[PBEsol] CaCrNiAs2 in I-4m2, substitutional tungsten impurity at the chromium site (WCr), 1/5 substitution: substitution energy = 0.86 eV
[PET-MAD-S 1.6+D3(BJ) (machine-learned potential)] Mg2Cd3S3Se2(11-20) in R3m, d_slab = 6.2 Å: E_surf = 0.63 J/m^2